Computed values

With LAK on r²SCAN geometries, we obtain for an O atom (neighbours Ga at 1.82 Å (which has 4 O), Ga at 1.86 Å (4 O), Zn at 2.02 Å (4 O); 2.41 Å from the defect) at an O vacancy (charge +2; the missing O was bonded to 3 Ga and 1 Zn; nearest metals Ga at 2.1 Å, Zn at 2.3 Å, Ga at 2.4 Å, Ga at 2.4 Å and Ga at 3.1 Å) in amorphous InGaZnO4 of low density (5.53 g/cm³) (remark: such values missed their lab check; a learned potential made the glass) an oxygen-17 quadrupolar coupling C_Q of 5.15 MHz and an electric-field-gradient (EFG) asymmetry η of 0.58.